DFT results

- TaNa3S4 [#121]: r²SCAN enthalpy of formation -1.32 eV/atom
- RaRbF6 [#143]: GGA-PBEsol enthalpy of formation -2.06 eV/atom
- AlSrBr6 [#225]: HSE (remark: doubtful: it includes the strain energy of another functional's geometry) enthalpy of formation -1.26 eV/atom
- Bi3O4I [#123]: MACE-MPA-0 (machine-learned potential) enthalpy of formation -1.33 eV/atom
- AlPtFe [#194]: r²SCAN enthalpy of formation -0.61 eV/atom
- TlScF6 [#148]: r²SCAN enthalpy of formation -3.11 eV/atom
- VTi4C2N3 [#160]: DFT-LDA (remark: doubtful: it includes the strain energy of another functional's geometry) enthalpy of formation -1.70 eV/atom
- AgRu2Nb [#123]: RPA@r²SCAN enthalpy of formation 0.11 eV/atom
- ordered CuInSi0.5Ge0.5Se4 [#5]: SevenNet-0+D3(BJ) (machine-learned potential) enthalpy of formation -0.38 eV/atom
- W3NbS3Se5 [#156]: r²SCAN-L (remark: doubtful: it includes the strain energy of another functional's geometry) enthalpy of formation -0.77 eV/atom
- TiTaO4 [P2/c]: SevenNet-l3i5 (machine-learned potential) enthalpy of formation -2.86 eV/atom
- TaI3Br [#12]: SevenNet-0+D3(BJ) (machine-learned potential) enthalpy of formation -0.91 eV/atom
- InSbS2 [#12]: SOGGA enthalpy of formation -0.36 eV/atom
- HfGaNaTe4 [#8]: AM05 (remark: doubtful: it includes the strain energy of another functional's geometry) enthalpy of formation -0.57 eV/atom
- Lu2SbO2 [I4/mmm]: BLYP (remark: doubtful: it includes the strain energy of another functional's geometry) enthalpy of formation -2.69 eV/atom
- Ir2FeGe [#225]: DFT-LDA enthalpy of formation 0.03 eV/atom
- Pt5V3 [#65]: r²SCAN enthalpy of formation -0.53 eV/atom
- AlMgNO [#26]: r²SCAN enthalpy of formation -2.23 eV/atom
- PbTiSn2O6 [#99]: GGA-PBEsol enthalpy of formation -1.92 eV/atom
- Fe5Pt4Ni [Pmmm]: r²SCAN+rVV10 enthalpy of formation -0.28 eV/atom
- Pt3WS8 [#12]: rev-vdW-DF2 enthalpy of formation -0.45 eV/atom
- CuY3O [#127]: HSE (remark: doubtful: it includes the strain energy of another functional's geometry) enthalpy of formation -1.23 eV/atom
- CdNi2Co [#123]: GGA-PBEsol enthalpy of formation 0.11 eV/atom
- ordered Ga0.2Al0.8P0.2Sb0.8 [#160]: GGA-PBEsol enthalpy of formation -0.15 eV/atom
- ZnBe2S2Se [#36]: MS0 (remark: doubtful: it includes the strain energy of another functional's geometry) enthalpy of formation -1.01 eV/atom
- Ba2Pd2Ag [C2/c]: HSE enthalpy of formation -0.57 eV/atom
- RhCsS2 [#160]: RPA@PBEsol (remark: doubtful: it includes the strain energy of another functional's geometry) enthalpy of formation -0.89 eV/atom
- ordered Zr0.5Ti0.5WC2 [#12]: DFT-LDA (remark: doubtful: it includes the strain energy of another functional's geometry) enthalpy of formation -0.50 eV/atom
- Pb2Li2Se3 [#12]: GGA-PBEsol enthalpy of formation -0.78 eV/atom
- Nb3ZrN4 [#221]: GGA-PBEsol enthalpy of formation -1.39 eV/atom
- ordered K0.5Na0.5Mg0.5Cd0.5Bi [#25]: rev-vdW-DF2 (remark: doubtful: it includes the strain energy of another functional's geometry) enthalpy of formation -0.38 eV/atom
- ordered KTaSe1.5S0.5 [#156]: DFT-LDA enthalpy of formation -1.10 eV/atom